Computed values

Ge2 S1 Te1 (Cm)
functional: DFT (PBE)
volume per atom: 24.6 A^3/atom

Ge1 S2 Se2 Sn1, 2D sheet
functional: r2SCAN meta-GGA
remark: doubtful: it includes the strain energy of another functional's geometry
formation enthalpy: -0.31 eV per atom